Calculated properties

formula	symmetry	system	method	remark	result
tetragonal FeCo3Ga2(110) surface	P4/mmm	d_slab = 6.0 Å	PBEsol+DMFT	-	largest long-lived d-shell local moment in the paramagnetic state 2.595 μB; instantaneous d-shell moment (maximum over sites) 2.800 μB
MgIr8	-	(110) thin film, around 12 Å thick, {100} surface in the parent cubic setting, substitutional Ru on the outermost Ir sites	PBEsol+DMFT	-	largest long-lived d-shell local moment in the paramagnetic state 0.443 μB; instantaneous d-shell moment (maximum over sites) 1.631 μB; quasi-particle mass in units of the bare band mass 1.213
AgNiTe2	R-3m	-	PBEsol+DMFT	-	largest long-lived d-shell local moment in the paramagnetic state 0.157 μB; instantaneous d-shell moment (maximum over sites) 1.015 μB
orthorhombic W2MoReS8	Imm2	substitutional antimony on the tungsten site, 1 out of 4	PBEsol+DMFT	-	largest long-lived d-shell local moment in the paramagnetic state 0.150 μB; instantaneous d-shell moment (maximum over sites) 1.736 μB
orthorhombic CaMo2O4	Imma	-	PBEsol+DMFT	-	largest long-lived d-shell local moment in the paramagnetic state 1.687 μB; instantaneous d-shell moment (maximum over sites) 2.197 μB
Nb2AlC MAX phase	P63/mmc	Au substituting for Al, 1 in 8	PBEsol+DMFT	-	largest long-lived d-shell local moment in the paramagnetic state 0.097 μB; instantaneous d-shell moment (maximum over sites) 1.698 μB
rhombohedral VZrCN	R-3m	-	PBEsol+DMFT	-	largest long-lived d-shell local moment in the paramagnetic state 0.256 μB; instantaneous d-shell moment (maximum over sites) 1.774 μB
hexagonal BaY3Ru	P63/mmc	-	PBEsol+DMFT	-	largest long-lived d-shell local moment in the paramagnetic state 0.035 μB; instantaneous d-shell moment (maximum over sites) 1.445 μB
orthorhombic Fe10Ga5Sn	Immm	-	PBEsol+DMFT	-	largest long-lived d-shell local moment in the paramagnetic state 1.845 μB; instantaneous d-shell moment (maximum over sites) 2.349 μB
CsCl-type CoFe	-	substitutional rhenium on the cobalt site, 1 out of 16	PBEsol+DMFT	-	largest long-lived d-shell local moment in the paramagnetic state 2.404 μB; instantaneous d-shell moment (maximum over sites) 2.679 μB
Co2AgCu	I4/mmm	Au substituting for Cu, 1 in 9	PBEsol+DMFT	-	largest long-lived d-shell local moment in the paramagnetic state 1.462 μB; instantaneous d-shell moment (maximum over sites) 1.791 μB
O1-nickel(IV) oxide	-	-	PBEsol+DMFT	-	largest long-lived d-shell local moment in the paramagnetic state 0.031 μB; instantaneous d-shell moment (maximum over sites) 1.191 μB
L10 NbIr	-	substitutional scandium on the niobium site, 1 out of 16	PBEsol+DMFT	-	largest long-lived d-shell local moment in the paramagnetic state 0.128 μB; instantaneous d-shell moment (maximum over sites) 1.720 μB
tetragonal CuMn4GaSe8	I-4m2	neutral vacant selenium site (next to 1 Ga and 3 Mn), 28-atom host supercell	PBEsol+DMFT	-	largest long-lived d-shell local moment in the paramagnetic state 4.059 μB; instantaneous d-shell moment (maximum over sites) 4.160 μB
cubic Cr2Pt6B	Fm-3m	-	PBEsol+DMFT	-	largest long-lived d-shell local moment in the paramagnetic state 4.017 μB; instantaneous d-shell moment (maximum over sites) 4.159 μB
cubic MnCo3Se4	P-43m	-	PBEsol+DMFT	-	largest long-lived d-shell local moment in the paramagnetic state 1.113 μB; instantaneous d-shell moment (maximum over sites) 2.321 μB
monoclinic Ba3TcO6	C2/m	-	PBEsol+DMFT	-	largest long-lived d-shell local moment in the paramagnetic state 0.789 μB; instantaneous d-shell moment (maximum over sites) 1.760 μB; quasi-particle mass in units of the bare band mass 1.788
rhombohedral FeGa	R-3m	substitutional cadmium on the gallium site (site 1 of 3), 1 out of 13	PBEsol+DMFT	-	largest long-lived d-shell local moment in the paramagnetic state 1.918 μB; instantaneous d-shell moment (maximum over sites) 2.373 μB
tetragonal Sc3CoAu2	P4/mmm	substitutional zinc on the gold site, 12.5% Zn-doped	PBEsol+DMFT	-	largest long-lived d-shell local moment in the paramagnetic state 0.347 μB; instantaneous d-shell moment (maximum over sites) 1.471 μB
RbNiBr3	P63/mmc	(11-20) surface, 7.2 Å film	PBEsol+DMFT	not the ground state	largest long-lived d-shell local moment in the paramagnetic state 1.881 μB; instantaneous d-shell moment (maximum over sites) 1.913 μB
ilmenite-type nickel titanium trioxide	-	-	PBEsol+DMFT	-	largest long-lived d-shell local moment in the paramagnetic state 1.845 μB; instantaneous d-shell moment (maximum over sites) 1.892 μB
cubic titanium trialuminide	-	substitutional indium on the titanium site, 1 out of 8	PBEsol+DMFT	-	largest long-lived d-shell local moment in the paramagnetic state 0.200 μB; instantaneous d-shell moment (maximum over sites) 1.671 μB
inverse Heusler Mn2CoGa	F-43m	substitutional copper on the manganese site (next to 4 Co and 4 Mn), 1 out of 16	PBEsol+DMFT	-	largest long-lived d-shell local moment in the paramagnetic state 2.631 μB; instantaneous d-shell moment (maximum over sites) 3.019 μB
trigonal TiMoS2Se2	P3m1	substitutional chlorine on the sulfur site (next to 3 Ti), 1 out of 8	PBEsol+DMFT	-	largest long-lived d-shell local moment in the paramagnetic state 0.223 μB; instantaneous d-shell moment (maximum over sites) 1.759 μB